Computed values

r2SCAN meta-GGA gives TiVMo3 (Cmcm) a states at the Fermi level per eV per atom of its element (Ti 3d) of 1.18, a states at the Fermi level per eV per atom of its element (V 3d) of 0.69 and a states at the Fermi level per eV per atom of its element (Mo 4d) of 0.63.

r2SCAN meta-GGA gives SrMg5Ni2 (Immm) a states at the Fermi level of 0.63 per eV per atom.

r2SCAN meta-GGA gives SrCa14Mg (P4/mmm) an absorption of a small sphere in water (400 to 700 nm) of 82 μm²/μm³ and an absorption of a small sphere in water (700 to 1350 nm) of 5.2 μm²/μm³.

HSE06 hybrid DFT gives monoclinic FePO4 (P21/c) a calculated band gap of 4.15 eV.

r2SCAN meta-GGA gives ordered Mg1.5Zn0.5In (Ibam, #72) an electrons per atom (filled shells, Zn 3d) of 10, a band centre from the Fermi level (filled shells, Zn 3d) of -7.61 eV, an electrons per atom (filled shells, In 5s) of 1.7, a band centre from the Fermi level (filled shells, In 5s) of -5.70 eV, an electrons per atom (filled shells, In 5p) of 3.4 and a band centre from the Fermi level (filled shells, In 5p) of -2.36 eV.

r²SCAN+U+rVV10 predicts that CaI5MnRb (C2/c, #15) has a volume of 43.5 Å³/atom.

r²SCAN+U+rVV10 predicts that Tl2AgCrI6 (R3) has a field gradient Vzz (Ag) of 14.9 ×10²¹ V/m², a field gradient's asymmetry (Ag) of 0.00, a field gradient Vzz (Cr) of -0.112 ×10²¹ V/m², a field gradient's asymmetry (Cr) of 0.00, a quadrupole coupling size (Cr) of 0.406 MHz and a highest NQR line (Cr) of 0.203 MHz.

r2SCAN meta-GGA gives Bi2CuTi6 (P-62m, #189) a states at the Fermi level per eV per atom of its element (Ti 3d) of 0.92, a states at the Fermi level per eV per atom of its element (Cu 3d) of 0.25, a states at the Fermi level per eV per atom of its element (Bi 6s) of 0.007 and a states at the Fermi level per eV per atom of its element (Bi 6p) of 0.046.

r²SCAN+rVV10 predicts that AgBr4I (C2/c, #15) has an electron mass (at 8° from the normal to the bc plane) of 0.70 m_e, an electron mass (at 8° from c) of 0.96 m_e and an electron mass (along b) of 11 m_e.

r2SCAN meta-GGA predicts that BaCu3Sb2 (C2/m) has a permittivity at 633 nm (ε1) of 7.4 and a permittivity at 633 nm (ε2) of 13.

r²SCAN+U gives AgCrF4O (P-1, #2) a shear modulus of 29.0 GPa, a Young's modulus of 74.8 GPa, a Poisson ratio of 0.29, a density of 4.67 g/cm³, a hydrostatic bulk modulus of 49.0 GPa and a universal anisotropy index of 8.6.

r2SCAN meta-GGA predicts that CCe4O3 (R-3m, #166) has an electrons per atom (filled shells, Ce 5d) of 1.8, a band centre from the Fermi level (filled shells, Ce 5d) of -3.02 eV, an electrons per atom (filled shells, Ce 4f) of 1.1, a band centre from the Fermi level (filled shells, Ce 4f) of -0.71 eV, an electrons per atom (filled shells, C 2p) of 3.0 and a band centre from the Fermi level (filled shells, C 2p) of -1.64 eV.